* C on Si's site near the interface of SiO2 on the polar faces of 4H-SiC, 1.3 Å into the amorphous SiO2 from interface 1, the Si face, (0001), of 4H-SiC against SiO2, at a site bonded to 4 O: TASK (remark: one site in one model; shallow levels aren't counted) most stable charge state from the VBM to the CBM of 4H-SiC 0.00 e